Task: estimate the HSE06 result for a substitutional Sb impurity at the Si site in α-quartz SiO2 (charge 0, spin 1/2, about C1 symmetry, nucleus: O with 2 Si at 1.62 to 1.63 Å, 3.32 Å from the atom with the most spin).
Answer: Fermi contact hyperfine coupling a_iso of ¹⁷O -10.7 MHz, A_dip(¹⁷O) (A∥ = A_iso + 2A_dip) -1.48 MHz, electric quadrupole interaction constant eQV_zz/h of O-17 -5.32 MHz, η_Q 0.35, Voronoi atomic spin population ρ 0.021 electrons and N_s↑ − N_s↓ in the atom's PAW sphere 0.001 electrons

Task: estimate the PBEsol on HSE06 geometries result for interstitial O in beta-Ga2O3 in C2/m (charge +1, spin 1/2, about C1 symmetry, nucleus: O with 3 Ga at 1.84 to 1.96 Å, 2.44 Å from the atom with the most spin).
Answer: Fermi contact hyperfine coupling a_iso of ¹⁷O -2.87 MHz, A_dip(¹⁷O) (A∥ = A_iso + 2A_dip) -3.30 MHz, electric quadrupole interaction constant eQV_zz/h of O-17 5.14 MHz and Voronoi atomic spin population ρ 0.018 electrons

Q: What does HSE06 give for an O interstitial in monoclinic HfO2 in P21/c (charge +1, spin 1/2, about C1 symmetry, nucleus: O with 1 O at 1.38 Å and 3 Hf at 2.17 to 2.77 Å, part of the defect and with the most spin)?
A: The Fermi contact hyperfine coupling a_iso of ¹⁷O is -43.7 MHz, the A_dip(¹⁷O) (A∥ = A_iso + 2A_dip) is -102 MHz, the Voronoi atomic spin population ρ is 0.551 electrons, the N_s↑ − N_s↓ in the atom's PAW sphere is 0.009 electrons and the integrated p spin density inside the atomic PAW sphere is 0.503 electrons.

Task: estimate the DD-PBE0 on HSE06 geometries result for a vacancy of O next to a vacancy of Zr in HfZrO4 in Pc (polar orthorhombic phase, Hf and Zr in alternate (001) planes, charge -1, spin 1/2, on the O site with 1 Hf and 2 Zr at a mean 2.11 Å, about C1 symmetry, nucleus: O with 2 Hf at 2.04 to 2.14 Å and 1 Zr at 2.07 Å, 2.73 Å from the atom with the most spin) (remark: this charge is never the stable one).
Answer: Fermi contact hyperfine coupling a_iso of ¹⁷O -3.56 MHz, A_dip(¹⁷O) (A∥ = A_iso + 2A_dip) -2.89 MHz, electric quadrupole interaction constant eQV_zz/h of O-17 2.10 MHz and Voronoi atomic spin population ρ 0.015 electrons

Q: What does PBEsol on HSE06 geometries give for O on C's site next to a vacancy of C in C in Fd-3m (charge -1, spin 3/2, about Cs symmetry, nucleus: O with 2 C at 1.42 Å, part of the defect, 2.05 Å from the atom with the most spin) (remark: the ground state is unsure)?
A: The Fermi contact hyperfine coupling a_iso of ¹⁷O is -54.1 MHz, the A_dip(¹⁷O) (A∥ = A_iso + 2A_dip) is -6.83 MHz, the electric quadrupole interaction constant eQV_zz/h of O-17 is -11.2 MHz and the Voronoi atomic spin population ρ is 0.145 electrons.

Task: estimate the r2SCAN on HSE06 geometries result for Cu on Zn's site next to N on O's site in wurtzite ZnO in P63mc (charge 0, spin 1, about C1 symmetry, nucleus: O with 3 Zn at 1.97 to 1.98 Å and 1 Cu at 1.98 Å, 1.98 Å from the atom with the most spin) (remark: in a test radical the isotropic part was over 25% off the all-electron value).
Answer: Fermi contact hyperfine coupling a_iso of ¹⁷O -17.7 MHz and A_dip(¹⁷O) (A∥ = A_iso + 2A_dip) -7.79 MHz

Q: What does PBEsol on HSE06 geometries give for a substitutional Fe impurity at the Ti site in rutile (TiO2) (charge 0, spin 2, about D2h symmetry, nucleus: O with 2 Ti at 1.88 to 1.89 Å and 1 Fe at 2.05 Å, 2.05 Å from the atom with the most spin, mean of 2 alike)?
A: The Fermi contact hyperfine coupling a_iso of ¹⁷O is -15.7 MHz, the A_dip(¹⁷O) (A∥ = A_iso + 2A_dip) is -2.10 MHz, the electric quadrupole interaction constant eQV_zz/h of O-17 is -2.36 MHz and the Voronoi atomic spin population ρ is 0.075 electrons.

Task: estimate the r2SCAN on HSE06 geometries result for Sn on In's site next to a vacancy of In in bixbyite In2O3 in Ia-3 (charge -1, spin 1/2, on the In site with 6 O at a mean 2.18 Å and the In site with 6 O at a mean 2.19 Å, about C1 symmetry, nucleus: O with 4 In at 2.17 to 2.26 Å, 2.73 Å from the atom with the most spin) (remark: this charge is never the stable one; in a test radical the isotropic part was over 25% off the all-electron value).
Answer: Fermi contact hyperfine coupling a_iso of ¹⁷O -5.11 MHz and A_dip(¹⁷O) (A∥ = A_iso + 2A_dip) -9.75 MHz

Task: estimate the PBEsol on HSE06 geometries result for a complex of a substitutional Ge impurity at the Al site and interstitial H in alpha-Al2O3 in R-3c (charge -1, spin 1/2, about C3 symmetry, nucleus: O with 4 Al at 1.88 to 1.99 Å and 1 H at 2.05 Å, 3.1 Å from the atom with the most spin, mean of 3 alike).
Answer: Fermi contact hyperfine coupling a_iso of ¹⁷O -7.29 MHz, A_dip(¹⁷O) (A∥ = A_iso + 2A_dip) -1.93 MHz, electric quadrupole interaction constant eQV_zz/h of O-17 2.49 MHz and Voronoi atomic spin population ρ 0.011 electrons

Q: What does r2SCAN on HSE06 geometries give for a complex of interstitial H and interstitial H in rock-salt MgO (charge +1, spin 1/2, about D2h symmetry, nucleus: O with 1 H at 1.11 Å and 4 Mg at 2.02 to 2.14 Å, with the most spin, mean of 2 alike) (remark: this charge is never the stable one; in a test radical the isotropic part was over 25% off the all-electron value)?
A: The Fermi contact hyperfine coupling a_iso of ¹⁷O is -199 MHz and the A_dip(¹⁷O) (A∥ = A_iso + 2A_dip) is -38.8 MHz.

Q: What does PBEsol on HSE06 geometries give for an O vacancy defect in hafnon (HfSiO4) (charge -1, spin 1/2, about Cs symmetry, nucleus: O with 1 Si at 1.63 Å and 2 Hf at 2.11 to 2.22 Å, 2.22 Å from the atom with the most spin) (remark: this charge is never the stable one)?
A: The Fermi contact hyperfine coupling a_iso of ¹⁷O is -9.57 MHz, the A_dip(¹⁷O) (A∥ = A_iso + 2A_dip) is -2.16 MHz, the electric quadrupole interaction constant eQV_zz/h of O-17 is -3.13 MHz and the Voronoi atomic spin population ρ is 0.058 electrons.

Task: estimate the HSE06 result for a complex of a substitutional Mg impurity at the Zn site and interstitial F in InGaZnO4 in P2/m (Ga and Zn ordered in rows, charge 0, spin 1/2, about C1 symmetry, nucleus: O with 1 Ga at 1.81 Å, 1 Zn at 2.08 Å and 1 Mg at 2.18 Å, with the most spin) (remark: a lower, rearranged state exists).
Answer: Fermi contact hyperfine coupling a_iso of ¹⁷O -44.8 MHz, A_dip(¹⁷O) (A∥ = A_iso + 2A_dip) -101 MHz, electric quadrupole interaction constant eQV_zz/h of O-17 -9.87 MHz, η_Q 0.55, Voronoi atomic spin population ρ 0.631 electrons and N_s↑ − N_s↓ in the atom's PAW sphere 0.010 electrons

Task: estimate the PBEsol on HSE06 geometries result for an O vacancy defect in zircon (ZrSiO4) (charge -1, spin 1/2, about Cs symmetry, nucleus: O with 1 Si at 1.64 Å and 2 Zr at 2.11 to 2.25 Å, 2.25 Å from the atom with the most spin).
Answer: Fermi contact hyperfine coupling a_iso of ¹⁷O 1.70 MHz, A_dip(¹⁷O) (A∥ = A_iso + 2A_dip) -1.75 MHz, electric quadrupole interaction constant eQV_zz/h of O-17 -3.02 MHz and Voronoi atomic spin population ρ 0.024 electrons

Q: What does HSE06 give for a complex of interstitial H and an O interstitial in A-La2O3 (charge 0, spin 1/2, about Cs symmetry, nucleus: O with 1 O at 2.02 Å and 4 La at 2.32 to 2.54 Å, with the most spin) (remark: this charge is never the stable one)?
A: The Fermi contact hyperfine coupling a_iso of ¹⁷O is -101 MHz, the A_dip(¹⁷O) (A∥ = A_iso + 2A_dip) is -81.0 MHz, the electric quadrupole interaction constant eQV_zz/h of O-17 is -7.59 MHz, the η_Q is 0.14, the Voronoi atomic spin population ρ is 0.501 electrons and the N_s↑ − N_s↓ in the atom's PAW sphere is 0.015 electrons.

Q: What does DD-PBE0 on HSE06 geometries give for interstitial O in wurtzite GaN in P63mc (charge -1, spin 1/2, about Cs symmetry, nucleus: O with 3 Ga at 1.80 to 2.11 Å, part of the defect, 2.1 Å from the atom with the most spin) (remark: this charge is never the stable one)?
A: The Fermi contact hyperfine coupling a_iso of ¹⁷O is -80.4 MHz, the A_dip(¹⁷O) (A∥ = A_iso + 2A_dip) is -45.8 MHz and the Voronoi atomic spin population ρ is 0.270 electrons.